## amorphous InGaZnO4 of low density (5.24 g/cm³), Zn atom (bonded to 4 O; 2.70 Å from the defect) (the lower in coupling of 2 such) at interstitial H (charge +1; as a hydroxyl; nearest metals Zn at 2.7 Å, Zn at 2.7 Å, Zn at 2.7 Å, Zn at 3.5 Å and In at 3.8 Å)
DFT-r2SCAN results
remark: such values missed their lab check; a learned potential made the glass
⁶⁷Zn quadrupole coupling constant (C_Q): -23.0 MHz
EFG asymmetry parameter η: 0.89